DFT results

With HSE06, we obtain for Br2CsFSn [P2_1/m] a shortest distance from Br to its first shell of neighbours of 3.000 Å and a longest distance from Br to its first shell of neighbours of 3.021 Å.